Computed values

r²SCAN ΔSCF on r²SCAN+rVV10 geometries predicts that a Si atom (in C4H12NSi; bonded to 2 H and N, and to O of the surface) of reacted SiH2(NHtBu)2 (split into C4H12NSi (on Hf and O) and C4H10N (on Hf)) on clean m-HfO$_2$(-111) (surface coverage 0.76 nm⁻²) (remark: not checked against measurements; other products may be lower) has a core-level Si 2p3/2 binding-energy shift (relative to Si bonded to 2 H and 2 N in gaseous SiH2(NHtBu)2) of 0.88 eV, an initial-state part of the Si 2p3/2 shift (relative to Si bonded to 2 H and 2 N in gaseous SiH2(NHtBu)2) of 1.96 eV and a final-state (screening) part of the Si 2p3/2 shift (relative to Si bonded to 2 H and 2 N in gaseous SiH2(NHtBu)2) of -1.08 eV.
r²SCAN ΔSCF on r²SCAN+rVV10 geometries gives a Si atom (bonded to 3 C and N) of intact adsorbed SiMe3(NMe2) on dehydrated a-SiO$_2$ surface carrying free OH groups (1.4 per nm²) alongside strained, exposed Si atoms (surface coverage 0.69 nm⁻²) (remark: not checked against measurements; one small patch, and a learned potential made the glass; the surface is metastable, as it has a lower form) a chemical shift of the silicon 2p3/2 binding energy relative to Si with one N and 3 C neighbours in N,N-dimethyltrimethylsilylamine vapour of 1.24 eV, an initial-state part of the Si 2p3/2 shift (relative to Si bonded to N and 3 C in gaseous SiMe3(NMe2)) of 1.94 eV and a final-state (screening) part of the Si 2p3/2 shift (relative to Si bonded to N and 3 C in gaseous SiMe3(NMe2)) of -0.70 eV.
HSE06 ΔSCF on r²SCAN+rVV10 geometries predicts that a Si atom (in C4H12NSi; bonded to 2 H and N, and to O of the surface) of the adsorbed product of the step O-H* + SiH2(NEt2)2 → O-SiH2(NEt2)* + HNEt2 on hydroxylated α-Al2O3(0001), with 15.3 bridging OH per nm² (coverage 0.73 per nm²) (remark: not checked against measurements; the product may have lower forms) has a core-level Si 2p3/2 binding-energy shift (relative to Si bonded to 2 H and 2 N in gaseous SiH2(NEt2)2) of -0.61 eV.
PBEsol ΔSCF on r²SCAN+rVV10 geometries gives a Si atom (in SiH; bonded to H, and to 3 Ru of the surface) of reacted SiH4 (split into SiH (on Ru) and 3 × H (on Ru)) on uncovered (0001) face of ruthenium (surface coverage 0.99 nm⁻²) (remark: not checked against measurements; other products may be lower) a ΔBE(Si 2p3/2) vs. Si bonded to 4 H in gas-phase SiH$_4$, after adding the work function Φ of the adsorbate-free surface of -2.61 eV.